Computed values

Crystal & Case & Method & Remark & Result \\
\hline
the reaction SiBrI3* → SiI3* + Br* on Si-terminated tetragonal MoSi2(112) & - & rev-vdW-DF2 & not checked against measurements & reaction energy with each species adsorbed separately -1.57 eV \\
gaseous AlH2Me⁺ & doublet, cation of: dihydrido(methyl)aluminium & ωB97X-D3(BJ) & - & Al–H interatomic distance (central atom to ligand) 1.557 Å; d(Al–C) 2.270 Å; smallest angle subtended at aluminum by its carbon and hydrogen neighbours 102 degrees; maximum C-Al-H angle 105 degrees; H–Al–H valence angle 153 degrees \\